{"compound": "Cu2 Se4 Si1 Zn1", "space_group": "No. 31", "system": "germanium on the zinc site, site fraction 1/4", "method": "r2SCAN", "theoretical largest Eg near the Fermi energy [eV]": 1.075, "theoretical HOMO-LUMO gap [eV]": 1.075, "lab value": "undoped Cu2 Se4 Si1 Zn1 (orthorhombic, wurtzite-derived, Pmn21): band gap = 2.2 eV"}
{"compound": "Mg1 O7 S2", "space_group": "No. 2", "system": "gold on the magnesium site (site 1 of 2), site fraction 1/4", "method": "r2SCAN", "theoretical largest Eg near the Fermi energy [eV]": 3.099, "theoretical HOMO-LUMO gap [eV]": 1.310}